According to DFT-HSE06, antimony on the silicon site (Sb(Si)) in Heusler MnCo2Si (1 in 8) has a density of states within about 0.4 eV of the Fermi energy of 0.262 states/eV per atom, a spin polarisation of the electronic states near the Fermi level of 26.50 %, a net spin magnetic moment per cell of 41.33 μB and a maximum local spin moment of 3.547 μB.

At the DFT-PBEsol level, a neutral Pt vacancy (next to 2 Mn, 8 Pt and 2 Y) in YMnPt6 in P4/mmm (32-atom cell) shows a density of states within about 0.4 eV of the Fermi energy of 0.735 states/eV per atom, a spin polarisation of the electronic states near the Fermi level of 15.97 % and a maximum local spin moment of 3.865 μB.

According to GFN1-xTB (tight binding), cadmium on the cobalt site (Cd(Co)) in CoNb3S6 in P6322, No. 182 (1 in 4) has a density of states within about 0.4 eV of the Fermi energy of 0.975 states/eV per atom.

At the DFT-r2SCAN level, HfMoGa6 in P4/mmm shows a density of states within about 0.4 eV of the Fermi energy of 0.374 states/eV per atom.

At the optPBE-vdW level, Ca3MgIn12 in P4/mmm, No. 123 (remark: doubtful) shows a density of states within about 0.4 eV of the Fermi energy of 0.497 states/eV per atom.

At the DFT-r2SCAN level, the neutral niobium vacancy (V(Nb)) (14-fold site) in Ti4Nb3Pd in Pmmm, No. 47 (32-atom cell) shows a density of states within about 0.4 eV of the Fermi energy of 1.347 states/eV per atom.

At the WC level, Mg6Ag5Sn in Immm, No. 71 shows a density of states within about 0.4 eV of the Fermi energy of 0.266 states/eV per atom.

According to DFT (LDA), HfZrPd4In2 in P-6m2 has a density of states within about 0.4 eV of the Fermi energy of 0.612 states/eV per atom.

According to DFT-PBEsol, Hf16Zr4C15N in Cm has a density of states within about 0.4 eV of the Fermi energy of 0.290 states/eV per atom.

According to DFT-HSE06, cobalt on the palladium site (Co(Pd)) in full-Heusler TiPd2Sn (1 in 16) has a density of states within about 0.4 eV of the Fermi energy of 0.399 states/eV per atom.

According to DFT-HSE06, Y2Hf3Zn2 in R3m, No. 160 has a density of states within about 0.4 eV of the Fermi energy of 0.532 states/eV per atom.

According to DFT-PBEsol, Zr substituting for La in LaPd7 in Fm-3m (1 in 4) has a density of states within about 0.4 eV of the Fermi energy of 1.026 states/eV per atom.

According to DFT (LDA), W2Mo4C5Si in P3m1 has a density of states within about 0.4 eV of the Fermi energy of 0.347 states/eV per atom.

At the DFT-HSE06 level, a neutral selenium-on-phosphorus antisite defect (Se(P)) in La3PSe2 in C2/m, No. 12 (36-atom cell) shows a density of states within about 0.4 eV of the Fermi energy of 0.380 states/eV per atom.

At the r2SCAN+rVV10 level, zinc on the aluminum site (Zn(Al)) (8-fold site) in NbCo2Al3 in P4/mmm, No. 123 (1 in 12) shows a density of states within about 0.4 eV of the Fermi energy of 0.448 states/eV per atom.

At the DFT-HSE06 level, ScHfSb in P4/nmm, No. 129 shows a density of states within about 0.4 eV of the Fermi energy of 0.610 states/eV per atom.

According to DFT-r2SCAN, silver on the indium site (Ag(In)) in Pt7In in Fm-3m, No. 225 (1 in 4) has a density of states within about 0.4 eV of the Fermi energy of 0.980 states/eV per atom.

According to AM05, Ru2Al3 in I4/mmm, No. 139 has a density of states within about 0.4 eV of the Fermi energy of 0.349 states/eV per atom.

According to DFT-r2SCAN, a neutral Fe-on-Co antisite in Ti2FeCoSb2 in I-42d (24-atom cell) (remark: doubtful) has a density of states within about 0.4 eV of the Fermi energy of 0.392 states/eV per atom, a spin polarisation of the electronic states near the Fermi level of -75.81 %, a net spin magnetic moment per cell of 4.99 μB and a maximum local spin moment of 1.957 μB.

According to optPBE-vdW, Sn substituting for Ni in Ni3In in Pm-3m (1 in 24) has a density of states within about 0.4 eV of the Fermi energy of 1.117 states/eV per atom and a maximum local spin moment of 0.003 μB.

According to HSE06+D3(BJ), a neutral selenium self-interstitial (Se(i)) in Mo3VS5Se3 in P3m1, No. 156 (36-atom cell) has a density of states within about 0.4 eV of the Fermi energy of 0.063 states/eV per atom, a spin polarisation of the electronic states near the Fermi level of 15.57 %, a net spin magnetic moment per cell of 3.116 μB and a maximum local spin moment of 1.168 μB.

At the DFT-r2SCAN level, Zr3SnTe8 in P63mc, No. 186 shows a density of states within about 0.4 eV of the Fermi energy of 0.335 states/eV per atom.

At the v2-sregTM level, germanium on the silicon site (Ge(Si)) (site 5 of 5) in TaW4Si10 in I4/mmm, No. 139 (10% Ge) shows a density of states within about 0.4 eV of the Fermi energy of 0.177 states/eV per atom.

At the DFT-r2SCAN level, molybdenum on the titanium site (Mo(Ti)) in Ti2Nb3Ge3 in P63/mcm, No. 193 (1 in 8) (remark: doubtful: the cells may differ in a second way, such as a distortion that only some of them made, so their differences needn't come from the stated change) shows a density of states within about 0.4 eV of the Fermi energy of 0.787 states/eV per atom.